Simulation summary

According to transition-state theory on r2SCAN+rVV10, the reaction Ge-Se + H2 → Ge-H + H-Se of one molecule with one Ge-Se bond in non-crystalline GeSe<sub>2</sub> (single typical site: bond length 2.38 Å, Ge under attack with 4 Se neighbors, departing Se with 2 Ge neighbors and a bond angle of 80°) (remark: not checked against measurements; a learned potential made the glass; other bonds change too; no tunnelling or back reaction) has a log₁₀ A (pre-exponential factor A in s⁻¹, with zero-point correction, 25 °C) of 9.2, a log₁₀ A (pre-exponential factor A in s⁻¹, with zero-point correction, 400 °C) of 9.1 and a log₁₀ A (pre-exponential factor A in s⁻¹, with zero-point correction, 900 °C) of 9.0.